Simulation summary

GGA-PBEsol gives the (11-20) surface of La5As4Bi (R-3m) (8.7 Å film) an ionization energy of 3.2 eV.
CHGNet 0.3.0+D3(BJ) (machine-learned potential) gives an atomically thin sheet of epsilon-indium monoselenide (thickness of 2 layers) a cleavage energy of 0.4 J/m2.
GGA-PBEsol gives Ge5S2Se2Te (R3m) (remark: doubtful: the gap is so narrow that the bands may be inverted) a mean electron effective mass of 0.14 m_e.
r²SCAN predicts that the (10-10) surface of MgCu3Zn2 (P63/mmc) (10.8 Å film) has a work function of 4.3 eV.
PET-OMat-S+D3(BJ) (machine-learned potential) predicts that a neutral sulfur vacancy defect in SrLaAuSTe2 (Cmcm) (36 atoms per supercell, pure elements as reference) has a formation energy of 2.8 eV.
r²SCAN+rVV10 predicts that the (11-20) surface of Ta2Nb2CN (P3m1) (7.8 Å film) has a work function of 3.6 eV.
GGA-PBEsol predicts that Ti3MoRu2 intermetallic (P4/mmm) has a calculated band gap of 0.0 eV.
r²SCAN gives a (100) slab of AgZn2BO4 (I-42m) (11.8 Å slab) an electron affinity of 5.6 eV.
HSE gives a neutral In vacancy (site 1 of 2) in In3GaSb4 (P-4m2) (32-atom cell, from the pure elements) (remark: doubtful: it includes the strain energy of another functional's geometry) a formation energy of 3.1 eV.
vdW-DF2 gives a (110) slab of Sr3Mg2Au3Sn intermetallic (Amm2) (8.2 Å slab) (remark: doubtful: it includes the strain energy of another functional's geometry) a surface energy of 0.8 J/m2.
LDA gives Ti3Ni4 intermetallic (R-3) a density of states within about 0.4 eV of the Fermi level of 0.913 states/eV per atom.
HSE gives HfIr3 (Pm-3m) a shear modulus (Hill average) of 193.2 GPa, a Young's modulus (Hill average) of 479.4 GPa, a Poisson's ratio (Hill average) of 0.241, a longitudinal speed of sound in a polycrystal of 5.234 km/s, a transverse speed of sound in a polycrystal of 3.059 km/s and an elastic Debye temperature of 407.9 K.
r²SCAN gives Br substituting for Fe (site 1 of 2) in FeSi2 (Cmce) (4.17% Br) a lattice constant a of 9.977 Å, a lattice constant b of 7.741 Å, a lattice constant c of 7.803 Å, a mean distance from the doped site to its 8 nearest neighbours of 2.575 Å and a change in volume per atom of 2.768 %.
GGA-PBEsol predicts that bismuth incorporated on the tantalum sublattice in TiTaW6 intermetallic (P4/mmm) (1/4 substitution) has a density of states within about 0.4 eV of the Fermi level of 0.606 states/eV per atom.
HSE06+D3(BJ) predicts that VPt2SSe5 (Cm) has a calculated band gap of 0.4 eV.
GGA-PBEsol predicts that a (100) slab of BaMg2O3 (barium magnesium oxide) (Immm) (8.9 Å slab) has a calculated smallest direct gap of 2.345 eV.
GAM predicts that a (11-20) slab of SrCuBi intermetallic (P63/mmc) (6.9 Å slab) (remark: doubtful: it includes the strain energy of another functional's geometry) has a surface energy of 0.5 J/m2.
r²SCAN predicts that silver incorporated on the rhodium sublattice in RhSn2 intermetallic (I4/mcm) (1/8 substitution) (remark: doubtful) has a substitution energy of 1.6 eV.
HSE12s predicts that a neutral Al vacancy (site 4 of 6) in CoAl11 (P-3m1) (48-atom cell) (remark: doubtful) has a net spin moment of the cell of 6.712 μB.
SCAN+rVV10 predicts that a (100) slab of ZrRhPdAl intermetallic (I-4m2) (8.3 Å slab) has a density of states within about 0.2 eV of the Fermi level of 0.584 states/eV per atom.
QSGW predicts that ScAl3Se4Te2 (C2) has a calculated band gap of 1.5 eV.
r²SCAN gives Ga substituting for Al (8-fold site) in Ir5ZnAl4 (P4/mmm) (1 in 16) a substitution energy of 1.2 eV.
optB88-vdW gives Al substituting for Zn in Sr4Zn (Pm-3m) (1 in 8) a substitution energy of 0.5 eV.
evGW@r²SCAN predicts that InGaAl3Sb5 (indium gallium aluminum antimonide) (P1) has a calculated widest gap near the Fermi level of 1.521 eV and a calculated gap between filled and empty levels of 1.521 eV.
r²SCAN predicts that a neutral native calcium interstitial in CaPd2Ga3 intermetallic (P6/mmm) (simulation box of 36 atoms) has a largest shift of a host atom of 0.751 Å.
HSE predicts that In4SiCS2 (I-42m) has a bulk modulus of 69 GPa.
r²SCAN+D3(BJ) predicts that a (001) slab of AgAs2 (silver arsenide) (P21/c) (15.4 Å slab) has an ionization energy of 4.9 eV.
HSE gives a (10-10) slab of NbMoCo4 intermetallic (P-3m1) (4.0 Å slab) (remark: doubtful) a work function of 3.8 eV.
r²SCAN gives MnAu3Cu4 intermetallic (Pmma) a density of states within about 0.4 eV of the Fermi level of 0.324 states/eV per atom, a spin polarisation near the Fermi level of -13.12 % and a largest spin moment on one atom of 4.206 μB.
r²SCAN gives gallium incorporated on the aluminum sublattice (8-fold site) in CoAgAl3 intermetallic (P3m1) (1/18 substitution) a lattice constant a of 4.141 Å, a lattice constant c of 5.126 Å, a mean distance from the doped site to its 8 nearest neighbours of 2.680 Å and a change in volume per atom of 0.053 %.
LDA predicts that TaNbCoSi2 (Imm2) has a density of states within about 0.4 eV of the Fermi level of 0.582 states/eV per atom.
Stillinger-Weber (force field) gives Cd3HgSe4 (cadmium mercury selenide) (Amm2) a volume of 28 Å³/atom.